Calculated properties

According to optPBE-vdW, the neutral point defect H_i in In3AgAuPtY3 in P3 (27-atom cell, from the pure elements) (remark: doubtful: it includes the strain energy of another functional's geometry) has a ΔEf of -0.13 eV.

At the PET-OMat-S (machine-learned potential) level, the neutral point defect Li_i in titanium ruthenium silicide (TiRuSi) in Pnma (24-atom cell, from the pure elements) shows a ΔEf of 2.23 eV.

At the DFT (PBEsol) level, a neutral Pt vacancy (site 2 of 3) in Mg2Pt5Sb in Pbam (32-atom cell, from the pure elements) shows a ΔEf of 1.14 eV.

At the PET-OMat-S (machine-learned potential) level, the neutral point defect Ti_Hf in intermetallic HfTiZn2 in P4/mmm (32-atom cell, from the pure elements) shows a ΔEf of 0.07 eV.

At the HSE06 hybrid DFT level, the neutral point defect Va_Pt (site 1 of 3) in intermetallic Pt5Ag in P4/mmm (24-atom cell, Pt-rich) (remark: doubtful: it includes the strain energy of another functional's geometry) shows a ΔEf of 0.50 eV.

According to HSE06 hybrid DFT, a neutral Au-on-Zn antisite (5-fold site) in Ba2Au4Zn3Ga in P-4m2 (30-atom cell, from the pure elements) (remark: doubtful: it includes the strain energy of another functional's geometry) has a ΔEf of 0.04 eV.

According to OFR2, a neutral Ag-on-Au antisite (next to 8 Ag and 4 Au) in Au3Ag2 in P4/m (30-atom cell, Au-rich) (remark: doubtful: it includes the strain energy of another functional's geometry) has a ΔEf of 0.23 eV.

According to rev-vdW-DF2, the neutral point defect Va_Se (next to 3 Ta) in WTaS2Se2 in P3m1 (24-atom cell, from the pure elements) has a ΔEf of 2.35 eV.